DFT results

| formula | method | remark | n-SBH [eV] | p-SBH [eV] |
|---|---|---|---|---|
| Pm-3m YZn(110)/F-43m BN(110) | r2SCAN+rVV10 with HSE06 band edges | this method failed a lab check: a barrier's change between two metals on one substrate | 2.75 | 3.04 |
| Pm-3m PdCu3(100)/C2/c BiVO4(010) | r2SCAN+rVV10 with HSE06 band edges | this method failed a lab check: a barrier's change between two metals on one substrate | 0.323 | 2.82 |
| TiN on ZnSe(110) | r2SCAN with HSE06 band edges | this method failed a lab check: a barrier's change between two contacts on one III–V crystal; this method failed a lab check: a barrier's change between two nitrides or other such compounds on Si or Ge | 1.12 | 1.17 |
| P-6m2 WC(10-10)/P-3m1 SrZn2P2(0001), lattice match 2 | r2SCAN+rVV10 with HSE06 band edges | this method failed a lab check: a barrier's change between two metals on one substrate | 1.23 | 0.212 |